Computed values

GGA-PBE gives O3 Pb1 Zr1 (P4mm) (remark: doubtful: it includes the strain energy of another functional's geometry) a relative energy vs. the Pm-3m polymorph of -35.85 meV/atom.
GGA-PBE predicts that Cl3 Cs1 Pb1 (I4/mcm) has a relative energy vs. the Pm-3m polymorph of -10.00 meV/atom.
GGA-PBEsol gives cubic perovskite PbHfO₃ (Pmmm prior to relaxation) a relative energy vs. the Pm-3m polymorph of 0.00 meV/atom.
HSE06 gives cubic PbTiO₃ (Pmmm prior to relaxation) (remark: doubtful: it includes the strain energy of another functional's geometry) a relative energy vs. the Pm-3m polymorph of -0.03 meV/atom.
PET-OMAD-S (machine-learned potential) gives Sn (Fmmm) (remark: doubtful: it includes the strain energy of another functional's geometry) a relative energy vs. the Pm-3m polymorph of -23.22 meV/atom.
PET-MAD-S 1.6 (machine-learned potential) predicts that Sb (R-3m) (initialized in the P21/m phase) (remark: doubtful: it includes the strain energy of another functional's geometry) has a relative energy vs. the Pm-3m polymorph of 1.32 meV/atom.
GGA-PBEsol predicts that tetragonal SrZrO₃ (I4/mcm) has a relative energy vs. the Pm-3m polymorph of -44.15 meV/atom.
rigid-ion Morse (force field) predicts that cubic BaSnO₃ (initialized in the P4mm phase) has a relative energy vs. the Pm-3m polymorph of 0.00 meV/atom.
GGA-PBE predicts that orthorhombic perovskite BaTiO₃ has a relative energy vs. the Pm-3m polymorph of -12.89 meV/atom.
r²SCAN gives hexagonal YAlO₃ (P6₃/mmc) (remark: doubtful) a relative energy vs. the Pm-3m polymorph of -4.86 meV/atom.
r²SCAN gives Bi (Fm-3m) (remark: doubtful: it includes the strain energy of another functional's geometry) a relative energy vs. the Pm-3m polymorph of 228.1 meV/atom.
PW91 predicts that tetragonal perovskite KNbO₃ (remark: doubtful: it includes the strain energy of another functional's geometry) has a relative energy vs. the Pm-3m polymorph of -7.53 meV/atom.
GGA-PBEsol gives Ba1 O3 Pb1 (Imma) (relaxed from Imma) a relative energy vs. the Pm-3m polymorph of -25.71 meV/atom.
CHGNet 0.3.0 (machine-learned potential) predicts that As (P6₃/mmc) (remark: doubtful: it includes the strain energy of another functional's geometry) has a relative energy vs. the Pm-3m polymorph of 136.9 meV/atom.
MACE-MPA-0 (machine-learned potential) gives cubic ReO₃ (initialized in the R-3c phase) a relative energy vs. the Pm-3m polymorph of 0.00 meV/atom.
r²SCAN predicts that Cr3 Ge1 (Cmmm) (remark: doubtful: it includes the strain energy of another functional's geometry) has a relative energy vs. the Pm-3m polymorph of 82.04 meV/atom.